r2SCAN+U predicts that monoclinic YFe₂O₄ [C2/m, No. 12] has a maximum local moment m_max of 3.87 μ_B, a magnetisation μ0M of 0.00 T and a ferromagnetic stabilization energy relative to the lowest competing magnetic order of -63 meV per magnetic atom.
PBE predicts that cubic RbNiCrF₆ [F4̄3m, No. 216] has a maximum local moment m_max of 2.44 μ_B, a magnetisation μ0M of 0.45 T and a ferromagnetic stabilization energy relative to the lowest competing magnetic order of 19.2 meV per magnetic atom.
r2SCAN predicts that triclinic CuMn₂TiO₆ [P1̄, No. 2] (remark: the magnetic order is undecided) has a maximum local moment m_max of 3.86 μ_B, a magnetisation μ0M of 0.00 T and a ferromagnetic stabilization energy relative to the lowest competing magnetic order of -45 meV per magnetic atom.
r2SCAN+U gives rhombohedral GeVO₃ [R3c, No. 161] (remark: the magnetic order is undecided) a maximum local moment m_max of 2.18 μ_B, a magnetisation μ0M of 0.68 T, an absolute DOS spin polarization at EF of 88 % and a ferromagnetic stabilization energy relative to the lowest competing magnetic order of 2.5 meV per magnetic atom.
r2SCAN+U predicts that HfVF6 [R-3] has a maximum local moment m_max of 2.28 μ_B, a magnetisation μ0M of 0.00 T and a ferromagnetic stabilization energy relative to the lowest competing magnetic order of -1 meV per magnetic atom.
PBE predicts that GdAuSc2O4 [P4/mmm] has a maximum local moment m_max of 6.81 μ_B, a magnetisation μ0M of 0.00 T, an absolute DOS spin polarization at EF of 0.0 % and a ferromagnetic stabilization energy relative to the lowest competing magnetic order of -2 meV per magnetic atom.
r2SCAN gives Li2RuOsO6 [R3] a maximum local moment m_max of 1.15 μ_B, a magnetisation μ0M of 0.00 T and an absolute DOS spin polarization at EF of 91 %.
r2SCAN predicts that monoclinic Sr₂FeRuO₆ [C2/m, No. 12] has a maximum local moment m_max of 3.78 μ_B, a magnetisation μ0M of 0.00 T and a ferromagnetic stabilization energy relative to the lowest competing magnetic order of -90 meV per magnetic atom.
r2SCAN+U predicts that tetragonal NaPdCrF₆ [P4₂nm, No. 102] has a maximum local moment m_max of 2.39 μ_B, a magnetisation μ0M of 0.10 T and a ferromagnetic stabilization energy relative to the lowest competing magnetic order of -13.1 meV per magnetic atom.
r2SCANh gives wurtzite MnO a maximum local moment m_max of 3.98 μ_B and a magnetisation μ0M of 0.00 T. Experimentally, MnO (rock-salt, Fm-3m) has an ordered moment of 4.7 μB (for Mn).
r2SCAN gives CaGdI5 [P1] (remark: the magnetic order is undecided) a maximum local moment m_max of 7.01 μ_B, a magnetisation μ0M of 0.20 T and a ferromagnetic stabilization energy relative to the lowest competing magnetic order of 0.0 meV per magnetic atom.
r2SCAN gives orthorhombic U₂ReOs [Pmm2, No. 25] (remark: the magnetic order is undecided) a maximum local moment m_max of 0.62 μ_B, a magnetisation μ0M of 0.17 T, an absolute DOS spin polarization at EF of 10 % and a ferromagnetic stabilization energy relative to the lowest competing magnetic order of 3.8 meV per magnetic atom.